r2SCAN+U predicts that RbBiCoF<sub>6</sub> (space group P3, no. 143) has an in-plane (ab) hole effective mass of 5.7 mₑ. r²SCAN gives Ti<sub>5</sub>Al<sub>3</sub> (space group Cmmm, no. 65) an average Bader volume per Ti atom of 14.0 Å³ and an average Bader volume per Al atom of 20.3 Å³. r²SCAN gives Co3Pt (space group Cmmm) a volume-normalised absorption cross-section of a small spherical particle in water over 400–700 nm of 12 μm²/μm³ and a volume-normalised absorption cross-section of a small spherical particle in water over 700–1350 nm of 3.8 μm²/μm³. r²SCAN gives Y<sub>2</sub>CrNiSi<sub>2</sub>C (space group Cm, no. 8) a V<sub>zz</sub>(Cr) of -3.89 ×10²¹ V/m², a η<sub>Q</sub>(Cr) of 0.28, a magnitude of the Cr quadrupole coupling constant of 14.1 MHz, a maximum chromium nuclear quadrupole resonance (NQR) frequency of 7.15 MHz, a V<sub>zz</sub>(Ni) of 1.56 ×10²¹ V/m² and a η<sub>Q</sub>(Ni) of 0.10. r2SCAN+rVV10 predicts that C<sub>6</sub>H<sub>5</sub>ClIN (space group P2<sub>1</sub>2<sub>1</sub>2<sub>1</sub>, no. 19) has a V<sub>zz</sub>(N) of -8.33 ×10²¹ V/m², a η<sub>Q</sub>(N) of 0.31, a magnitude of the N quadrupole coupling constant of 4.12 MHz, a maximum nitrogen nuclear quadrupole resonance (NQR) frequency of 3.41 MHz, a V<sub>zz</sub>(I) of 108 ×10²¹ V/m² and a η<sub>Q</sub>(I) of 0.05. r2SCAN+rVV10 gives Al1 Cl6 Cs2 K1 (space group Fm3̄m) an Al–Cl nearest-neighbor distance of 2.33 Å, a K–Cl nearest-neighbor distance of 2.94 Å and a Cs–Cl nearest-neighbor distance of 3.74 Å. r²SCAN predicts that Mg<sub>6</sub>PtAg (space group R-3m, no. 166) has a perceptual lightness L* of 88, a CIE 1976 a* coordinate of -5, a colour coordinate b* of 0.00 and a chroma C* of 5. r2SCAN+U gives CaMnSbO<sub>6</sub> (space group P-31c, no. 163) a ρλ figure of merit along the worst transport axis of 75.8 ×10⁻¹⁶ Ω m² and a transport spin polarization of 100 %. r2SCAN + SOC predicts that Sr<sub>2</sub>YNbO<sub>6</sub> (space group Pn-3, no. 201) has a valence-band spin-splitting energy of 0.00 meV, a k-linear spin-splitting coefficient of the valence band of 0.00 eV Å, a SOC-induced conduction-band spin splitting of 0.00 meV and a coefficient α of the linear-in-k spin splitting in the conduction band of 0.00 eV Å. r2SCAN+rVV10 gives HgNpSnBr<sub>6</sub> (space group P312, no. 149) a site-resolved magnetic moment (Hg) of -0.04 Bohr magnetons, a site-resolved magnetic moment (Np) of 3.04 Bohr magnetons and a site-resolved magnetic moment (Br) of -0.03 Bohr magnetons. r²SCAN predicts that Rh<sub>2</sub>Ir<sub>3</sub>Pt<sub>2</sub> (space group Cmmm, no. 65) has a perceptual lightness L* of 91, a CIE 1976 a* coordinate of 0.00, a colour coordinate b* of 1 and a chroma C* of 1. r²SCAN predicts that HfGa<sub>2</sub> (space group Imma, no. 74) has an average partial charge on hafnium by Bader partitioning of 1.33 e and an average partial charge on gallium by Bader partitioning of -0.66 e. r2SCAN+rVV10 shifted to the HSE06 gap gives C<sub>12</sub>H<sub>8</sub>Cl<sub>2</sub>N<sub>2</sub>Pb (space group C2/c, no. 15) a direct absorption onset at α = 1 μm⁻¹ of 3.71 eV, a theoretical absorption edge offset above E<sub>g</sub> of 0.50 eV, a direct absorption onset at α = 10 μm⁻¹ of 3.92 eV, a direct absorption coefficient at 589 nm of 0.00 per μm and an ideal PCE at 0.5 μm absorber thickness (direct transitions only) of 1.0 %. r²SCAN predicts that Sr<sub>2</sub>PdAu<sub>3</sub>Ga<sub>4</sub> (space group P-4m2, no. 115) has a 4d-projected electron count per Pd site in the occupied bands of 9.4, an E<sub>F</sub>-referenced center of mass of the occupied Pd 4d partial DOS of -3.15 eV, a 5d-projected electron count per Au site in the occupied bands of 9.6, an E<sub>F</sub>-referenced center of mass of the occupied Au 5d partial DOS of -5.17 eV, a 4s-projected electron count per Ga site in the occupied bands of 1.4 and an E<sub>F</sub>-referenced center of mass of the occupied Ga 4s partial DOS of -6.36 eV. r2SCAN+rVV10 gives Na2PbCeSe4 (space group P2/m) a 4p-projected electron count per Se site in the occupied bands of 4.7 and an occupied Se 4p band centre relative to the VBM of -1.93 eV. r²SCAN predicts that Sr6Rh2Sn (space group Immm) has a DOS at E<sub>F</sub> of 0.32 per eV per atom.